P-AlCTi₃, uniaxially strained by +2.25% along [110], zero transverse strain by DFT (PBEsol) (remark: without LO-TO splitting) => maximum zone-center phonon frequency (no LO-TO splitting) 706 cm-1
cubic Ag₂CaIn (space group No. 225) by AM05 => cell volume per atom 21 Å³ per atom
hexagonal CuLa₂NiSb₂ (space group No. 187) by DFT (PBEsol) (remark: without LO-TO splitting) => maximum zone-center phonon frequency (no LO-TO splitting) 222 cm-1
cubic MnZn₄ (space group No. 229) by DFT (PBEsol) (remark: not the ground state) => cell volume per atom 18 Å³ per atom
orthorhombic Al₃As₂P (space group No. 36) by DFT (PBEsol) => K0 77 GPa
InGaAl2P4 (space group P-4m2) by PET-OMAD-S (machine-learned potential) => G_Hill 37.78 GPa, modulus of elasticity (Hill average) 97.33 GPa, C11 136.3 GPa, C12 33.79 GPa, C13 59.68 GPa, C33 110.0 GPa
TaNbAgNi (space group P4mm) by rSCAN => DOS within ~0.2 eV of EF 0.736 states/eV per atom, average Fermi velocity 2.938 10⁵ m/s
La4O (space group Pm-3m), -1.6% biaxial strain in the (110) plane by hybrid DFT (HSE06) => cell volume per atom 28 Å³ per atom
monoclinic Au₃Sn₄ (space group No. 12) by DFT (PBEsol) => K0 84 GPa
trigonal S₅SeSnZr₂ (space group No. 156) by rVV10 => lowest Γ-point phonon frequency excluding acoustic modes (imaginary reported as negative) 23.58 cm-1
monoclinic Hg₂LiSSe₃Tl (space group No. 8) by DFT (r2SCAN) => me* 0.08 m_e
rhombohedral ordered Mg₀.₄Cd₀.₂Zn₀.₄Se (space group No. 160) by DFT (r2SCAN) => formation energy -1.1 eV/atom